DFT results

Sr₃AsCl₃ (#221) was studied in r²SCAN+D3(BJ), where its volume equals 31.8 Å³ per atom.
Within rVV10, MoTiNbS₆ (#156) is found to have an elastic constant C33 of 51.41 GPa, an elastic constant C44 of 9.61 GPa and a Poisson's ratio (Hill average) of 0.279.